DFT results

When K3PbIn3Br8 in R-3m is calculated with r2SCAN+rVV10, the indium 5s band centre (filled states only, valence band top at zero) is -2.14 eV, the In 5p orbital occupancy per atom is 0.8, the Br 4p orbital occupancy per atom is 5.5 and the bromine 4p band centre (filled states only, valence band top at zero) is -2.08 eV.

We ran r2SCAN+U on CsCeCl4 in Cmcm and found that its chlorine 3p band centre (filled states only, valence band top at zero) is -2.76 eV.

When K2CaNpSe4 in P2/m is calculated with r2SCAN+rVV10, the selenium 4p band centre (filled states only, valence band top at zero) is -1.54 eV.

We ran r2SCAN+rVV10 on K2Tl3Cl5 in C2/m and found that its chlorine 3p band centre (filled states only, valence band top at zero) is -1.64 eV.

We ran r2SCAN+rVV10 on FrMnCmSe3 in Cmcm and found that its selenium 4p band centre (filled states only, valence band top at zero) is -1.92 eV.

We ran r2SCAN+U on Cs2AgPuI6 in C2/m and found that its plutonium 5f band centre (filled states only, valence band top at zero) is -0.93 eV, its I 5p orbital occupancy per atom is 5.4 and its iodine 5p band centre (filled states only, valence band top at zero) is -1.70 eV.

We ran r2SCAN on LiInAs in P-3m1 and found that its arsenic 4p band centre (filled states only, valence band top at zero) is -2.98 eV.

When Tl2SrVCl6 in R-3 is calculated with r2SCAN+U+rVV10, the chlorine 3p band centre (filled states only, valence band top at zero) is -3.42 eV.